Calculated properties

formula & symmetry & functional & average volume per atom [Å^3/atom] \\
\hline
tetragonal AuCu₄ & I4/m & DFT-HSE06 & 13 \\